Computed values

PBEsol gives the v<sub>Ge</sub>[0] defect (next to 4 Sn) in tetragonal Sn<sub>3</sub>Ge<sub>5</sub> [P-4m2] (32-atom cell) a N(E) within ~0.4 eV of E<sub>F</sub> of 0.243 states/eV per atom.
r2SCAN gives a neutral La vacancy (8-fold site) in Mg3La4Ag [P4/mmm] (32-atom cell) a N(E) within ~0.4 eV of E<sub>F</sub> of 1.039 states/eV per atom.
r2SCAN+rVV10 gives the In<sub>V</sub> defect in tetragonal VBa<sub>2</sub>S<sub>4</sub> [I4/mmm] (1 in 5) a N(E) within ~0.4 eV of E<sub>F</sub> of 0.281 states/eV per atom, an electron spin polarization in an energy window around E<sub>F</sub> of 77.17 %, a total spin moment m<sub>s</sub> of the cell of 3 Bohr magnetons and a maximum local spin moment of 0.905 Bohr magnetons.
vdW-DF2 gives Hf substituting for Zr in ZrIrGa5 [P4/mmm] (1 in 4) a N(E) within ~0.4 eV of E<sub>F</sub> of 0.381 states/eV per atom.
HSE06 gives TiV2Sn [P42/mmc] a N(E) within ~0.4 eV of E<sub>F</sub> of 0.989 states/eV per atom.
HSE06 predicts that HfWNbC3 [P3m1] has a N(E) within ~0.4 eV of E<sub>F</sub> of 0.270 states/eV per atom.
AM05 predicts that Sc6Ru5 [Immm] has a N(E) within ~0.4 eV of E<sub>F</sub> of 0.749 states/eV per atom.
r2SCAN+SOC gives orthorhombic CoZrSi [Pnma] a N(E) within ~0.4 eV of E<sub>F</sub> of 0.654 states/eV per atom.
N12 gives the v<sub>In</sub>[0] defect (site 2 of 3) in tetragonal In<sub>8</sub>RhCa<sub>2</sub> [P4/mmm] (33-atom cell) a N(E) within ~0.4 eV of E<sub>F</sub> of 0.446 states/eV per atom.
r2SCAN+SOC predicts that the v<sub>Sr</sub>[0] defect (5-fold site) in hexagonal Al<sub>6</sub>Sr<sub>5</sub> [P-6m2] (33-atom cell) has a N(E) within ~0.4 eV of E<sub>F</sub> of 0.626 states/eV per atom.
PBEsol predicts that the O<sub>i</sub>[0] defect in rhombohedral Pt<sub>3</sub>Sr [R-3m] (36-atom cell) has a N(E) within ~0.4 eV of E<sub>F</sub> of 0.558 states/eV per atom.
HSE06 predicts that the Os<sub>Ru</sub> defect in tetragonal RuV<sub>2</sub> [I4/mmm] (1 in 9) has a N(E) within ~0.4 eV of E<sub>F</sub> of 0.552 states/eV per atom.
WC predicts that trigonal Cu<sub>6</sub>Pd<sub>11</sub>AgY<sub>18</sub> [P31m] has a N(E) within ~0.4 eV of E<sub>F</sub> of 0.699 states/eV per atom.
HISS gives the v<sub>Hf</sub>[0] defect (16-fold site) in monoclinic Hf<sub>4</sub>SiC<sub>2</sub> [P2<sub>1</sub>/m] (28-atom cell) a N(E) within ~0.4 eV of E<sub>F</sub> of 0.338 states/eV per atom.
vdW-DF3-opt2 predicts that orthorhombic Al<sub>8</sub>Rh<sub>2</sub>NiCoIr<sub>2</sub> [Imm2] has a N(E) within ~0.4 eV of E<sub>F</sub> of 0.411 states/eV per atom.
LDA gives monoclinic Al<sub>2</sub>Cu<sub>3</sub>Y<sub>2</sub> [C2/m] a N(E) within ~0.4 eV of E<sub>F</sub> of 0.595 states/eV per atom.
PBEsol predicts that cubic CuCo<sub>7</sub> [Fm-3m] has a N(E) within ~0.4 eV of E<sub>F</sub> of 1.165 states/eV per atom, an electron spin polarization in an energy window around E<sub>F</sub> of -65.52 % and a maximum local spin moment of 1.655 Bohr magnetons.
PBEsol gives the Zn<sub>Al</sub> defect (site 3 of 3) in orthorhombic Al<sub>4</sub>AgAu<sub>3</sub>Sr<sub>2</sub> [C222] (1 in 12) a N(E) within ~0.4 eV of E<sub>F</sub> of 0.483 states/eV per atom.
r2SCAN gives a two-dimensional structure of As<sub>3</sub>Se<sub>4</sub> (remark: doubtful) a N(E) within ~0.4 eV of E<sub>F</sub> of 0.356 states/eV per atom.
LDA gives the N<sub>S</sub> defect (site 2 of 3) in monoclinic Sc<sub>5</sub>GeS<sub>5</sub> [C2/m] (1 in 20) a N(E) within ~0.4 eV of E<sub>F</sub> of 0.205 states/eV per atom.
AM05 gives Ru substituting for Ir in MgNbIrNi [F-43m] (1 in 8) a N(E) within ~0.4 eV of E<sub>F</sub> of 0.865 states/eV per atom.
r2SCAN gives the N<sub>i</sub>[0] defect in tetragonal Zn<sub>2</sub>NbTi [P4/mmm] (32-atom cell) a N(E) within ~0.4 eV of E<sub>F</sub> of 0.586 states/eV per atom.
MS1 predicts that a neutral Ba vacancy in Ba2SrZn2Ga2 [R-3m] (28-atom cell) has a N(E) within ~0.4 eV of E<sub>F</sub> of 0.803 states/eV per atom.
HSE06 gives the Bi<sub>Ti</sub> defect in trigonal titanium disilicide (TiSi<sub>2</sub>) [P3<sub>2</sub>12] (1 in 9) a N(E) within ~0.4 eV of E<sub>F</sub> of 0.307 states/eV per atom.
LDA gives Ta2WMoN4 [P2/m] a N(E) within ~0.4 eV of E<sub>F</sub> of 0.393 states/eV per atom.
vdW-DF2 gives the B<sub>C</sub> defect (next to 4 Sn) in orthorhombic GeSiCSn [Pmm2] (1 in 8) a N(E) within ~0.4 eV of E<sub>F</sub> of 0.116 states/eV per atom.
r2SCAN+D4 predicts that the v<sub>F</sub>[0] defect in cubic copper trifluoride (CuF<sub>3</sub>) [Im-3] (32-atom cell) has a N(E) within ~0.4 eV of E<sub>F</sub> of 0.398 states/eV per atom.
HSE06 predicts that the Pd<sub>Fe</sub> defect (site 4 of 4) in cubic Fe<sub>13</sub>Ge<sub>3</sub> [Pm-3m] (7.69% Pd) has a N(E) within ~0.4 eV of E<sub>F</sub> of 0.331 states/eV per atom, an electron spin polarization in an energy window around E<sub>F</sub> of -26.81 %, a total spin moment m<sub>s</sub> of the cell of 34.88 Bohr magnetons and a maximum local spin moment of 3.225 Bohr magnetons.
r2SCAN predicts that the Al<sub>Ga</sub> defect in tetragonal GaIr<sub>3</sub>Y<sub>2</sub>Si<sub>4</sub> [P-4m2] (1 in 4) has a N(E) within ~0.4 eV of E<sub>F</sub> of 0.435 states/eV per atom.
mBEEF gives the P<sub>N</sub> defect (site 6 of 7) in trigonal Mo<sub>6</sub>Nb<sub>2</sub>CN<sub>7</sub> [P3m1] (3.57% P) (remark: doubtful: the cells may differ in a second way, such as a distortion that only some of them made, so their differences needn't come from the stated change) a N(E) within ~0.4 eV of E<sub>F</sub> of 0.298 states/eV per atom.
PBEsol predicts that the Zn<sub>Al</sub> defect in tetragonal SnAlMg<sub>4</sub> [P4/mmm] (1 in 4) has a N(E) within ~0.4 eV of E<sub>F</sub> of 0.346 states/eV per atom.
optB88-vdW predicts that trigonal Al<sub>3</sub>PdAg [P3m1] has a N(E) within ~0.4 eV of E<sub>F</sub> of 0.203 states/eV per atom.